First-principles data

When Mo at an Ru site in a-Ru50Ti50 (average over sites) is calculated with r2SCAN (remark: not checked against measurements; a learned potential made the glass), the substitution energy (against bulk Mo and bulk Ru) is 0.94 eV.
We ran rev-vdW-DF2 on a single sulfur solute atom on a substitutional site 2.4 Å below the (111) surface of aluminum (sulfur relaxes away from the ideal site) (remark: this method missed its lab check on pure metals) and found that its substitution energy (S taken from gaseous H2S minus H2, Al returned to solid Al) is -0.12 eV and its segregation energy (from the like site 4.7 Å deep, negative if this site is favored) is -0.27 eV.
We ran r2SCAN+rVV10 on rescaled rev-vdW-DF2 geometries on P in place of one Al atom 5.5 Å below the Al-terminated γ-TiAl(110) surface (indices of the four-atom cell) (remark: the same calculation in rev-vdW-DF2 missed its lab check on pure metals; the slab may have a lower magnetic state) and found that its substitution energy (P taken from gaseous PH3 minus 3/2 H2, Al returned to solid Al) is -0.63 eV.
When substitutional Ga at a lattice site 3.9 Å below the stepped Ru(10-15) surface is calculated with RPBE on rescaled rev-vdW-DF2 geometries (remark: the same calculation in rev-vdW-DF2 missed its lab check on pure metals), the substitution energy (Ga taken from gaseous GaH3 minus 3/2 H2, Ru returned to solid Ru) is -1.27 eV.
We ran RPBE on rescaled rev-vdW-DF2 geometries on a single hafnium solute atom on a substitutional site 4.6 Å below the (110) surface of tantalum (remark: the same calculation in rev-vdW-DF2 missed its lab check on pure metals) and found that its substitution energy (Hf taken from solid Hf, Ta returned to solid Ta) is 0.41 eV.
When Ta in place of one Ti atom in the top plane of the Ti(0001) surface is calculated with BEEF-vdW on rescaled rev-vdW-DF2 geometries (remark: the same calculation in rev-vdW-DF2 missed its lab check on pure metals; magnetic, but relaxed without spin), the substitution energy (Ta taken from solid Ta, Ti returned to solid Ti) is 0.46 eV.
When Mo-doped stepped Rh(211) (one substitutional dopant in the top plane) is calculated with rev-vdW-DF2 (remark: this method missed its lab check on pure metals), the substitution energy (Mo taken from solid Mo, Rh returned to solid Rh) is -0.21 eV and the segregation energy (from the like site 4.5 Å deep, negative if this site is favored) is 0.64 eV.
We ran rev-vdW-DF2 on F substituting for one Si atom at a depth of 5.6 Å in Si-terminated ZrSi2(021) (axes c < a < b) (remark: this method missed its lab check on pure metals) and found that its substitution energy (F taken from gaseous HF minus ½ H2, Si returned to solid Si) is 1.19 eV.
When substitutional As at a lattice site 4.6 Å below the stepped Ir(211) surface is calculated with r2SCAN+rVV10 on rescaled rev-vdW-DF2 geometries (remark: the same calculation in rev-vdW-DF2 missed its lab check on pure metals), the substitution energy (As taken from gaseous AsH3 minus 3/2 H2, Ir returned to solid Ir) is 1.01 eV.
When Zn substituting for one Si atom at a depth of 3.1 Å in Si-terminated PtSi(011) (lattice parameters b < a < c) is calculated with RPBE on rescaled rev-vdW-DF2 geometries (remark: the same calculation in rev-vdW-DF2 missed its lab check on pure metals), the substitution energy (Zn taken from solid Zn, Si returned to solid Si) is -0.01 eV and the segregation energy (from the like site 5.1 Å deep, negative if this site is favored) is 0.06 eV.
We ran RPBE on rescaled rev-vdW-DF2 geometries on the Ti_Si defect in the topmost plane of the Si-terminated (111) surface of NiSi2 (titanium relaxes away from the ideal site) (remark: the same calculation in rev-vdW-DF2 missed its lab check on pure metals) and found that its substitution energy (Ti taken from solid Ti, Si returned to solid Si) is -0.29 eV and its segregation energy (from the like site 4.6 Å deep, negative if this site is favored) is 0.21 eV.
We ran rev-vdW-DF2 on Zn in place of one Nb atom 4.6 Å below the Nb(110) surface (remark: this method missed its lab check on pure metals) and found that its substitution energy (Zn taken from solid Zn, Nb returned to solid Nb) is 0.02 eV.
When the Al/Sc-terminated (111) face of Al3Sc with one germanium atom substituted at a top-layer aluminum site is calculated with rev-vdW-DF2 (remark: this method missed its lab check on pure metals), the substitution energy (Ge taken from solid Ge, Al returned to solid Al) is -0.50 eV and the segregation energy (from the like site 4.9 Å deep, negative if this site is favored) is -0.50 eV.
We ran BEEF-vdW on rescaled rev-vdW-DF2 geometries on a single Si-for-Ir substitution 4.4 Å under the mixed Al–Ir termination of IrAl(110) (remark: the same calculation in rev-vdW-DF2 missed its lab check on pure metals) and found that its substitution energy (Si taken from solid Si, Ir returned to solid Ir) is 3.04 eV.
We ran RPBE on rescaled rev-vdW-DF2 geometries on F in place of one Si atom 2.8 Å below the Si/Ti-terminated C54-TiSi2(131) surface (axes a < b < c) (remark: the same calculation in rev-vdW-DF2 missed its lab check on pure metals) and found that its substitution energy (F taken from gaseous HF minus ½ H2, Si returned to solid Si) is 2.19 eV and its segregation energy (from the like site 4.6 Å deep, negative if this site is favored) is -0.05 eV.
When Si substituting for one Al atom at a depth of 2.8 Å in Al-terminated RuAl(100) is calculated with rev-vdW-DF2 (remark: this method missed its lab check on pure metals), the substitution energy (Si taken from solid Si, Al returned to solid Al) is -0.16 eV and the segregation energy (from the like site 5.8 Å deep, negative if this site is favored) is 0.20 eV.